Calculated properties

| Formula | Case | Method | Remark | ¹⁷O quadrupolar coupling constant C_Q [MHz] | η (EFG) |
|---|---|---|---|---|---|
| amorphous InGaZnO$_{4}$ with a low mass density of 5.53 g cm⁻³ | O atom (bonded to 1 In, 1 Ga and 2 Zn at 1.90 to 2.12 Å), quenched, defect-free, sample ID 7 | r2SCAN | such values missed their lab check; a learned potential made the glass | -1.65 | 0.53 |